## LuHBr [No. 166]
HSE06+D3(BJ) results
volume: 18.0 Å³/atom